C₁₆H₁₄N₂O₃S₂ (space group P-1); HSE; calculated band gap: 3.51 eV